Relaxed structures from a DFT study of one impact of a neutral 25 eV Ar atom on Si(100)-(2×1), with one Cl on each dimer atom, after 6.8 exchanges per nm² of Cl for F; incident along the normal, on a line that passes 1.31 Å from Si 2.5 Å below the top and 0.63 Å from Si 3.8 Å below the top

They can include metastable forms, forms that only their symmetry keeps from distorting, and reference structures, such as a clean host or a free molecule. Many lattices were held, and may come from another functional. Learned potentials proposed many of the starting structures, and made any amorphous part.

A slab after an impact (1 Ar, 16 F, 32 H and 144 Si atoms), relaxed in r2SCAN with the first 64 atoms held:
193
Lattice="10.8715 10.8715 0 -10.8715 10.8715 0 0 0 27.1" pbc="T T F"
H 0.805 0.805 2.004
H 1.913 1.913 2.004
H -1.914 3.522 2
H 3.523 3.523 2.004
H -0.804 4.632 2
H 4.63 4.63 2.004
H -4.63 6.241 2.004
H 0.804 6.24 2
H 6.241 6.241 2.004
H -3.523 7.348 2.004
H 1.914 7.35 2
H 7.348 7.348 2.004
H -7.35 8.958 2
H -1.913 8.959 2.004
H 3.522 8.958 2
H 8.959 8.959 2.004
H -6.24 10.068 2
H -0.805 10.066 2.004
H 4.632 10.068 2
H 10.066 10.066 2.004
H -4.632 11.675 2
H 0.805 11.677 2.004
H 6.24 11.675 2
H -3.522 12.786 2
H 1.913 12.784 2.004
H 7.35 12.786 2
H -1.914 14.393 2
H 3.523 14.395 2.004
H -0.804 15.503 2
H 4.63 15.502 2.004
H 0.804 17.111 2
H 1.914 18.221 2
Si 0 0 2.927
Si -2.718 2.718 2.927
Si 2.718 2.718 2.927
Si -5.436 5.436 2.927
Si 0 5.436 2.927
Si 5.436 5.436 2.927
Si -8.154 8.154 2.927
Si -2.718 8.154 2.927
Si 2.718 8.154 2.927
Si 8.154 8.154 2.927
Si -5.436 10.872 2.927
Si 0 10.872 2.927
Si 5.436 10.872 2.927
Si -2.718 13.589 2.927
Si 2.718 13.589 2.927
Si 0 16.307 2.927
Si -1.359 1.359 4.286
Si -4.077 4.077 4.286
Si 1.359 4.077 4.286
Si -6.795 6.795 4.286
Si -1.359 6.795 4.286
Si 4.077 6.795 4.286
Si -9.513 9.513 4.286
Si -4.077 9.513 4.286
Si 1.359 9.513 4.286
Si 6.795 9.513 4.286
Si -6.795 12.231 4.286
Si -1.359 12.231 4.286
Si 4.077 12.231 4.286
Si -4.077 14.948 4.286
Si 1.359 14.948 4.286
Si -1.359 17.666 4.286
Si -2.72 5.434 5.631
Si 0.001 8.156 5.632
Si 5.389 8.177 5.619
Si -8.158 10.868 5.627
Si 2.723 10.876 5.644
Si 8.129 10.919 5.618
Si 0.024 13.543 5.619
Si -5.432 13.593 5.628
Si 5.43 13.584 5.644
Si 2.764 16.283 5.619
Si 0.004 2.71 5.66
Si 2.727 5.431 5.662
Si -5.446 8.159 5.661
Si -2.724 10.882 5.662
Si -2.687 16.338 5.667
Si -0.031 18.994 5.667
Si 6.731 6.825 6.948
Si 9.48 9.576 6.946
Si -1.329 14.884 6.947
Si 1.421 17.634 6.947
Si -1.374 4.08 6.998
Si -4.074 6.781 6.997
Si 1.354 6.808 6.998
Si -6.814 9.536 7.017
Si -1.348 9.508 6.999
Si 4.066 9.531 7.018
Si -9.49 12.214 7.016
Si -4.101 12.248 7.019
Si 1.377 12.218 7.017
Si 6.772 12.238 7.018
Si -6.776 14.926 7.018
Si 4.083 14.926 7.019
Si -1.36 17.667 7.67
Si -0.016 5.449 8.342
Si -2.708 8.14 8.344
Si 7.984 8.323 8.26
Si 0.165 16.138 8.261
Si 2.698 8.179 8.367
Si -5.479 10.911 8.392
Si 0.025 10.852 8.368
Si 5.415 10.888 8.4
Si -8.114 13.55 8.392
Si -2.718 13.606 8.368
Si 2.732 13.566 8.399
Si 8.125 13.606 8.365
Si -5.416 16.306 8.368
Si 5.453 16.28 8.364
Si 2.697 19.026 8.363
Si -0.002 21.726 8.362
Si 1.357 4.073 9.643
Si -4.086 9.513 9.646
Si -6.793 6.793 9.655
Si -1.365 6.792 9.739
Si 4.068 6.791 9.66
Si -1.359 12.224 9.663
Si 9.508 12.233 9.659
Si 1.357 9.512 9.794
Si 6.753 9.547 9.783
Si 4.072 12.226 9.795
Si -4.075 14.947 9.776
Si 1.391 14.905 9.779
Si 6.788 14.943 9.789
Si 1.353 20.384 9.767
Si -6.799 12.228 9.877
Ar -1.374 17.667 10.945
Si -0.009 2.725 10.974
Si 2.704 5.434 10.979
Si 5.424 8.095 11.043
Si -5.439 8.153 10.979
Si -2.718 10.858 10.975
Si 8.199 10.88 11.042
Si 2.725 16.352 11.031
Si -2.711 5.449 11.132
Si -0.021 8.135 11.133
Si -0.055 13.578 11.051
Si 2.718 10.87 11.183
Si 5.428 13.581 11.177
Si -8.197 10.838 11.253
Si -5.401 13.616 11.253
Si -3.289 15.72 11.821
Si 0.563 19.602 11.804
Si -1.327 4.049 12.407
Si 1.371 6.746 12.413
Si -4.108 6.838 12.41
Si -1.413 9.526 12.41
Si 1.248 1.428 12.481
Si 4.003 4.165 12.479
Si -6.737 9.416 12.488
Si 4.112 9.443 12.458
Si -3.973 12.156 12.483
Si 6.843 12.182 12.458
Si 1.297 12.267 12.462
Si 4.032 15.003 12.452
Si 6.625 6.821 12.642
Si 9.468 9.686 12.647
Si 1.52 17.629 12.618
Si -1.319 14.772 12.665
Si 2.177 3.248 13.629
Si 0.456 4.96 13.621
Si -3.196 8.616 13.632
Si -4.913 10.342 13.636
Si -2.314 2.351 13.68
Si -5.83 5.871 13.663
Si 3.096 7.702 13.666
Si 5.906 10.381 13.665
Si -0.422 11.222 13.677
Si 2.238 14.067 13.663
Si -0.577 0.686 13.792
Si 4.757 5.988 13.775
Si -7.495 7.582 13.773
Si 7.636 8.656 13.75
Si -2.147 12.897 13.799
Si 0.524 15.802 13.75
F -2.844 2.849 15.115
F 2.581 2.849 15.133
F -5.407 5.413 15.142
F 0.002 5.395 15.102
F 2.662 8.138 15.149
F -2.752 8.151 15.107
F 0.093 10.704 15.11
F -5.334 10.768 15.129
F 5.426 10.835 15.132
F 2.697 13.608 15.133
F -0.125 0.382 15.304
F 5.038 5.568 15.301
F -7.815 7.957 15.302
F 8.011 8.272 15.267
F -2.599 13.206 15.31
F 0.194 16.214 15.27
